PET-OMat-S (machine-learned potential) run on Mg2Au2Ga in C2/m, monoclinic finished: highest zone-centre vibration of the computed cell = 257.2 cm⁻¹
PBEsol run on rocksalt PbSe finished: highest zone-centre vibration of the computed cell = 148.0 cm⁻¹
MACE-MPA-0 (machine-learned potential) run on HfCo2In in Immm, orthorhombic finished: highest zone-centre vibration of the computed cell = 223.3 cm⁻¹
EAM (force field) run on L12 Pt3Fe in Pm-3m finished: highest zone-centre vibration of the computed cell = 204.2 cm⁻¹
rVV10 run on BiSbTe2Br2 in Pm, monoclinic finished: highest zone-centre vibration of the computed cell = 163.7 cm⁻¹, energy of mixing from SbTeBr and BiTeBr in the P21/m structure = -0.152 meV/atom
r2SCAN run on bcc V finished: highest zone-centre vibration of the computed cell = 267.5 cm⁻¹, Poisson's ratio (Hill average) = 0.427, longitudinal speed of sound in a polycrystal = 6.073 km/s, transverse speed of sound in a polycrystal = 2.172 km/s, elastic Debye temperature = 310.1 K [experiment: Poisson's ratio 0.365 (isotropic mean value), longitudinal speed of sound 6000 m/s (bcc), transverse speed of sound 2774 m/s (293 K), Debye temperature 380 K (calorimetric, low-temperature limit)]
r2SCAN run on Ta2CrMn2Co in C2/m, monoclinic (remark: doubtful: the cells may be in different spin or electronic states, so their differences needn't come from the stated change) finished: highest zone-centre vibration of the computed cell = 342.9 cm⁻¹, energy of mixing from Ta2CrMn3 and Ta2CrCo3 in the R-3m structure = 74.78 meV/atom
r2SCAN run on Nb3Pd in Pm-3n, cubic finished: highest zone-centre vibration of the computed cell = 248.8 cm⁻¹, Poisson's ratio (Hill average) = 0.327, longitudinal speed of sound in a polycrystal = 5.694 km/s, transverse speed of sound in a polycrystal = 2.889 km/s, elastic Debye temperature = 372.7 K
MACE-MPA-0 (machine-learned potential) run on Ga4PN3 in Pm-3m, cubic finished: highest zone-centre vibration of the computed cell = 411.8 cm⁻¹
HSE06 run on CdZnAlIn3O8 in R3m, rhombohedral finished: highest zone-centre vibration of the computed cell = 689.6 cm⁻¹
r2SCAN run on LaAgMoWO8 in I-4 finished: highest zone-centre vibration of the computed cell = 928.2 cm⁻¹, energy of mixing from LaAgMo2O8 and LaAgW2O8 in the I-4 structure = -1.465 meV/atom
PBEsol run on In4BiSb3 in P-43m finished: highest zone-centre vibration of the computed cell = 168.8 cm⁻¹, energy of mixing from InSb and InBi in the F-43m structure = 3.769 meV/atom
MACE-MPA-0 (machine-learned potential) run on Zr4In in I4/m finished: highest zone-centre vibration of the computed cell = 130.6 cm⁻¹
PBEsol run on Cs2AgCuTe2 in Amm2 finished: highest zone-centre vibration of the computed cell = 182.5 cm⁻¹
PBEsol run on Pb2CdS2Te in Cm finished: highest zone-centre vibration of the computed cell = 223.2 cm⁻¹
r2SCAN run on 3C-GeC finished: highest zone-centre vibration of the computed cell = 760.4 cm⁻¹
r2SCAN run on HfAuGa in F-43m, cubic finished: highest zone-centre vibration of the computed cell = 193.6 cm⁻¹
r2SCAN+D3(BJ) run on ZrSeHCl in R3m, rhombohedral finished: highest zone-centre vibration of the computed cell = 1316 cm⁻¹
r2SCAN+D3(BJ)-ATM run on Cs2KRbTe2 in P-4m2 finished: highest zone-centre vibration of the computed cell = 93.85 cm⁻¹, energy of mixing from CsRbTe and CsKTe in the F-43m structure = 0.371 meV/atom
PBEsol run on Na2AsPS4 in P1, triclinic finished: highest zone-centre vibration of the computed cell = 499.9 cm⁻¹, energy of mixing from NaAsS2 and NaPS2 in the Cc structure = -0.477 meV/atom, shear modulus (Hill average) = 8.84 GPa, Young's modulus (Hill average) = 22.95 GPa, Poisson's ratio (Hill average) = 0.297, longitudinal speed of sound in a polycrystal = 3.454 km/s
r2SCAN run on ordered Ba0.25Sr0.75C2 in C2, monoclinic finished: highest zone-centre vibration of the computed cell = 1914 cm⁻¹, energy of mixing from BaC2 and SrC2 in the C2/c structure = 5.881 meV/atom
r2SCAN run on La2Se2Po in C2/m, monoclinic finished: highest zone-centre vibration of the computed cell = 172.6 cm⁻¹
PBEsol run on KTlS in P3m1, trigonal finished: highest zone-centre vibration of the computed cell = 225.7 cm⁻¹
SevenNet-0 (machine-learned potential) run on CoPt2Ni in C2/m, monoclinic finished: highest zone-centre vibration of the computed cell = 204.9 cm⁻¹
rVV10 run on BeZn3At8 in C2, monoclinic finished: highest zone-centre vibration of the computed cell = 363.5 cm⁻¹, energy of mixing from BeAt2 and ZnAt2 in the Ibam structure = 4.854 meV/atom
PBEsol run on Ag2HgSiTe2Se2 in Pc, monoclinic finished: highest zone-centre vibration of the computed cell = 401.6 cm⁻¹, energy of mixing from Ag2HgSiTe4 and Ag2HgSiSe4 in the Pmn21 structure = 3.971 meV/atom
HSE06 run on NaLiCu2S2 in Imm2, orthorhombic finished: highest zone-centre vibration of the computed cell = 342.8 cm⁻¹, energy of mixing from NaCuS and LiCuS in the P63/mmc structure = 15.49 meV/atom
PBEsol run on ordered Mg0.5Hg0.5Se in P-4m2, tetragonal finished: highest zone-centre vibration of the computed cell = 281.4 cm⁻¹, energy of mixing from MgSe and HgSe in the F-43m structure = 12.91 meV/atom
PET-OMat-S (machine-learned potential) run on GaPTe3Se in P1, triclinic finished: highest zone-centre vibration of the computed cell = 378.6 cm⁻¹
SevenNet-0 (machine-learned potential) run on MgMnPt2 in Pmmm, orthorhombic, at 1.5 GPa finished: highest zone-centre vibration of the computed cell = 276.0 cm⁻¹
PBEsol run on GaAl3PNAs2 in Cm, monoclinic finished: highest zone-centre vibration of the computed cell = 536.7 cm⁻¹, energy of mixing from GaAl3N2As2 and GaAl3P2As2 in the Cmm2 structure = 24.91 meV/atom
r2SCAN+D3(BJ) run on K6F4BrCl in C2/m finished: highest zone-centre vibration of the computed cell = 252.9 cm⁻¹